DFT results

[PET-MAD-S 1.6 (machine-learned potential)] AlCaGaPt2 in P4/nmm, no. 129: arithmetic mean of the Voigt and Reuss shear moduli = 28.58 GPa, VRH-averaged elastic modulus E = 78.27 GPa, c11 = 125.6 GPa, c12 = 66.80 GPa, c13 = 99.50 GPa, c33 = 149.5 GPa